DFT results

## K2CuAuO4 (space group Amm2, orthorhombic)
PBEsol results
heat of formation: -0.9 eV atom⁻¹

## LiCu3 (space group Pm-3m, cubic)
PET-OMAD-S (machine-learned potential) results
heat of formation: 0.0 eV atom⁻¹